1. NaAc2US6 (space group R3): r²SCAN+rVV10 E_f -2.03 eV/atom
2. Rb4KF5 (space group I4/m): DFT-r2SCAN E_f -2.88 eV/atom
3. K2YbBe2F8 (space group R-3m): DFT-r2SCAN E_f -3.52 eV/atom
4. Y2AgAu (space group P4/mmm): DFT-r2SCAN E_f -0.63 eV/atom